First-principles data

amorphous gallium-zinc oxide (5:1 Ga:Zn), Ga atom (bonded to 4 O; 3.58 Å from the defect) at an O vacancy holding one H (charge -1; as H on metal; the missing O was bonded to 3 Ga and 1 Zn; nearest metals Ga at 1.6 Å, Ga at 1.7 Å, Ga at 2.3 Å, Zn at 2.6 Å and Ga at 3.4 Å) / LAK on r2SCAN geometries (remark: such values missed their lab check; a learned potential made the glass; metals trap two of the electrons) / quadrupole coupling C_Q of ⁷¹Ga 20.7 MHz
amorphous gallium-zinc oxide (1:1 Ga:Zn), Ga atom (with a share of the trapped electrons; neighbours O at 1.87, 1.88 and 1.98 Å; nearest metal Ga at 2.54 Å; 2.83 Å from the defect) at interstitial H (charge -1; as a hydroxyl; nearest metals Ga at 2.4 Å, Ga at 2.6 Å, Zn at 2.7 Å, Ga at 2.8 Å and Ga at 2.8 Å) / HSE06 on r2SCAN geometries (remark: such values missed their lab check; a learned potential made the glass; metals trap two of the electrons) / quadrupole coupling C_Q of ⁷¹Ga 22.8 MHz / field-gradient asymmetry η 0.73
amorphous In-Ga oxide (In:Ga = 1:5), Ga atom (with a share of the trapped electrons; neighbours O at 1.89, 1.90 and 1.93 Å; nearest metal Ga at 2.56 Å; 1.77 Å from the defect) at an O vacancy (charge 0; the missing O was bonded to 3 Ga; nearest metals Ga at 1.5 Å, Ga at 1.8 Å, Ga at 2.4 Å, Ga at 2.9 Å and In at 3.6 Å) / r2SCAN (remark: such values missed their lab check; a learned potential made the glass) / quadrupole coupling C_Q of ⁷¹Ga -23.0 MHz / field-gradient asymmetry η 0.58
amorphous indium-gallium oxide (1:2 In:Ga), Ga atom (neighbours O at 1.77, 1.78 and 1.78 Å; nearest metal Ga at 2.88 Å; 2.45 Å from the defect) at an O vacancy (charge +2; the missing O was bonded to 3 Ga; nearest metals Ga at 2.1 Å, Ga at 2.4 Å, Ga at 2.5 Å, In at 3.2 Å and Ga at 3.3 Å) / r2SCAN (remark: such values missed their lab check; a learned potential made the glass) / quadrupole coupling C_Q of ⁷¹Ga 64.5 MHz / field-gradient asymmetry η 0.09
amorphous Ga-Zn oxide (Ga:Zn = 2:1), Ga atom (neighbours O at 1.83, 1.85, 1.88 and 1.91 Å; nearest metal Ga at 2.90 Å; 1.93 Å from the defect) at an O vacancy (charge +2; the missing O was bonded to 2 Ga and 1 Zn; nearest metals Zn at 1.9 Å, Ga at 1.9 Å, Ga at 3.0 Å, Zn at 3.3 Å and Ga at 3.5 Å) / r2SCAN (remark: such values missed their lab check; a learned potential made the glass) / quadrupole coupling C_Q of ⁷¹Ga 18.5 MHz / field-gradient asymmetry η 0.20
amorphous indium-gallium oxide (2:1 In:Ga), Ga atom (bonded to 4 O; 3.54 Å from the defect) at interstitial H (charge -1; as a hydroxyl; nearest metals Ga at 2.4 Å, In at 2.7 Å, In at 2.8 Å, Ga at 2.8 Å and In at 3.0 Å) / r2SCAN (remark: such values missed their lab check; a learned potential made the glass; it may ionize in a larger cell; metals trap two of the electrons, and in HSE06 such forms are almost never as stable as charge +1) / quadrupole coupling C_Q of ⁷¹Ga 27.9 MHz / field-gradient asymmetry η 0.47
amorphous gallium-zinc oxide (1:2 Ga:Zn), Ga atom (bonded to 4 O at 1.81 to 1.87 Å) (the lower in coupling of 2 such), pristine structure from quench run 5 / r2SCAN (remark: such values missed their lab check; a learned potential made the glass) / quadrupole coupling C_Q of ⁷¹Ga -11.5 MHz / field-gradient asymmetry η 0.87
amorphous indium-gallium oxide (1:1 In:Ga), Ga atom (neighbours O at 1.84, 1.88 and 1.90 Å; H at 1.54 Å; nearest metal In at 3.02 Å; 1.54 Å from the defect) at an O vacancy with one H 3.7 Å away (charge -1; as H on metal; the missing O was bonded to 1 In and 2 Ga; the metals nearest to the vacant site are In at 1.5 Å, In at 2.0 Å, In at 2.4 Å, In at 3.3 Å and Ga at 3.3 Å) / LAK on r2SCAN geometries (remark: such values missed their lab check; a learned potential made the glass; it may ionize in a larger cell; metals trap two of the electrons, and in HSE06 such forms are almost never as stable as charge +1) / quadrupole coupling C_Q of ⁷¹Ga -31.8 MHz / field-gradient asymmetry η 0.09